DFT results

Within r2SCAN+rVV10, the reaction SiHCl3(g) → SiHCl2* + Cl* (dissociative adsorption) at two neighbouring atoms of a step's edge (bare Si and bare Si) on stepped Si(001)-(2×1) with nonrebonded SB steps, H-terminated except at the reaction site (cell cross-section 4.73 nm² parallel to the surface) is found to have a d(Si-Si) of the new bond, product of 2.35 Å and a Cl-Si bond length of the newly formed bond in the product of 2.09 Å.